Simulation summary

RPBE on r2SCAN geometries predicts that dissolved In in Ta2C [P-3m1] (rich limits set by the pure elements or spontaneous vacancies, ignoring other compounds) (remark: the same calculation in r2SCAN missed its lab check) has an equilibrium activation energy of diffusion by Ta vacancies, from its most stable site (Ta-rich) of 8.04 eV and an equilibrium activation energy of diffusion by Ta vacancies, from its most stable site (C-rich) of 7.05 eV.
DFT (r2SCAN) gives Hf dissolved in TaN [P$\bar{6}$2m] (Δμ$_i$ ≤ 0 and vacancy E$_f$ ≥ 0 as the only bounds on the rich limits, no limits from other compounds) (remark: this method missed its lab check; may not be converged with the cell's size; this route is in doubt) an equilibrium activation energy of diffusion by Ta vacancies, from its most stable site (Ta-rich) of 6.58 eV and an equilibrium activation energy of diffusion by Ta vacancies, from its most stable site (N-rich) of 3.88 eV.